| Crystal | Space group | System | Functional | Remark | Result |
|---|---|---|---|---|---|
| monoclinic O$_2$Zr | P2$_1$/c | substitutional Pd impurity at the Zr site, charge -1, spin 1/2, about C1 symmetry, nucleus: Pd with 6 O at 1.97 to 2.25 Å, part of the defect and with the most spin | r2SCAN on HSE06 geometries | transition-metal guests' couplings missed their lab check; the orbital term is left out, and may be large | axial ¹⁰⁵Pd hyperfine coupling b (A∥ = a + 2b) -33.9 MHz |
| gas-phase dissociative electron attachment e⁻ + Ir(iPr-amd)(C2H4) → Ir(iPr-amd)⁻ (rearranged) + C2H4 | - | iPr-amd: N,N'-diisopropylacetamidinato | ωB97M-V//ωB97X-D3(BJ) | not checked against measurements; includes a large, rough spin-orbit shift; a ground state's spin is unsure | thermochemical threshold energy at 0 K 1.78 eV |
| the reaction Al(C2H5)3Cl* + ZrCpCl2* → Zr(C2H5)CpCl2* + Al(C2H5)2Cl* on Al-terminated D023-ZrAl3(110) | - | - | RPBE//rev-vdW-DF2 | further bonds break past the saddle | activation barrier from the separately adsorbed reactants 1.89 eV |
| α-cristobalite SiO2(101) with 4.9 single silanols per nm² | - | band of the O-H stretch of hydrogen-bonded OH bonded to Si (the lower in wavenumber of 2 such; 2 modes per cell) at the reacting site after the step Ge-O-H* + HfCl4 → Ge-O-HfCl3* + HCl (earlier: GeCl4 binds at O-H and loses Cl as HCl, then H2O replaces the grafted group's Cl with OH, releasing HCl (three times)), 1.6 nm² cell | r2SCAN+rVV10 | such values missed their lab check in r2SCAN+rVV10; the product may have lower forms; rough for a hydrogen-bonded group | anharmonic wavenumber (Morse estimate) 3265 cm-1 |
| gaseous SF3Cl | - | name: chlorotrifluorosulfur | G0W0@ωB97X-D3(BJ)//ωB97X-D3(BJ) | - | binding energy of occupied level 1 (counted from the highest, with levels of like energy grouped) 12.3 eV; binding energy of occupied level 2 (counted from the highest, with levels of like energy grouped) 12.9 eV; binding energy of occupied level 3 (counted from the highest, with levels of like energy grouped) 13.6 eV; binding energy of occupied level 4 (counted from the highest, with levels of like energy grouped) 14.7 eV; binding energy of occupied level 5 (counted from the highest, with levels of like energy grouped) 14.9 eV; binding energy of occupied level 6 (counted from the highest, with levels of like energy grouped) 15.7 eV |
| Hf$_2$Si$_2$O$_5$N$_2$ in the amorphous state | - | reaction Si-O + HCl → Si-Cl + H-O of one molecule with one Si-O bond, at one 1.67 Å bond picked as typical, with the attacked Si bonded to 2 O and 2 N, and the leaving O to 2 Si at an angle of 129° to the bond | r2SCAN+rVV10 | not checked against measurements; a learned potential made the glass; other bonds change too; the search is unsure in glasses with a metal | energy of the molecule beside the bond before it reacts (relative to the free gas and the empty glass) 1.47 eV |
| hydroxylated monoclinic HfO2(-111), with 2.3 terminal OH and 2.3 bridging OH per nm² | - | band of the Mo-Cl stretch of Cl bonded to Mo (mixed with the Hf-O stretch of O bonded to Hf and Mo; Hf-O stretch of OH bonded to two Hf; 2 modes per cell) at the reacting site after the step O-H* + MoO2Cl2 → O-MoO2Cl* + HCl, 1.3 nm² cell | r2SCAN+rVV10 | the product may have lower forms | mean length of the stretching bonds 2.270 Å; Cartesian force constant between the bond's two atoms (along the bond) 13.7 eV/Å² |
| OH-terminated amorphous InGaZnO$_4$ (6.9 OH nm⁻²) | - | band of the antisymmetric Si-O stretch of O bonded to Ga and Si (mixed with the Ga-O stretch of O bonded to Ga and Si; one mode per cell) at the reacting site after the step O-H* + O-SiH2(NEt2)* → (O)2SiH2* + HNEt2 (earlier: SiH2(NEt2)2 binds at O-H and loses NEt2 as HNEt2), 1.2 nm² cell | r2SCAN+rVV10 | one small patch, and a learned potential made the glass; the product may have lower forms | mean length of the stretching bonds 1.630 Å; Cartesian force constant between the bond's two atoms (along the bond) 26.1 eV/Å²; share of the named motion in the band 56 % |
| amorphous Ga-Zn oxide (Ga:Zn = 5:1) | - | O atom (neighbours Ga at 1.85 Å (which has 4 O), Ga at 1.87 Å (4 O), Ga at 1.91 Å (4 O)), defect-free, quenched sample 4, 1 eV broadening, energy scale calibrated to ZnO's measured peak | r2SCAN with half a core hole | such values missed their lab check; a learned potential made the glass | onset of the O K-edge absorption (where the cross-section reaches 0.25 Mb) 533.31 eV; centroid of the O K-edge absorption (over 528 to 548 eV) 539.47 eV; peak energy of the O K-edge absorption (1st of 4 peaks) 536.1 eV; peak energy of the O K-edge absorption (2nd of 4 peaks) 538.3 eV; peak energy of the O K-edge absorption (3rd of 4 peaks) 539.9 eV; peak energy of the O K-edge absorption (4th of 4 peaks) 547.1 eV |
| amorphous In-Ga-Zn oxide (In:Ga:Zn = 3:2:1) | - | Ga atom (bonded to 4 O; 2.57 Å from the defect) at interstitial H (charge -1; as a hydroxyl; nearest metals In at 2.6 Å, Ga at 2.6 Å, In at 2.6 Å, In at 2.6 Å and Ga at 2.9 Å) | LAK on r2SCAN geometries | such values missed their lab check; a learned potential made the glass; it may ionize in a larger cell; metals trap two of the electrons, and in HSE06 such forms are almost never as stable as charge +1 | quadrupole coupling C_Q of ⁷¹Ga 5.8 MHz |
| ferroelectric Pca2_1 HfO$_2$(111) film sandwiched between Ru(0001) electrodes under short-circuit conditions | - | 6 cation planes thick, hcp Ru strained to fit the film, abrupt single-domain model, polarization counted from cubic fluorite, with 1 O added for each outermost cation at its top interface, polarized away from the top interface | TASK on r2SCAN+rVV10 geometries | not checked against measurements | out-of-plane electric field in the film (negative if it opposes the polarization) -5.5 MV/cm |
| CH$_2$CHCH(CH$_2$)O on Ir(100) | - | - | rev-vdW-DF2 | this method missed its lab check | formation energy (against CH4(g), H2O(g) and H2(g)) 2.61 eV |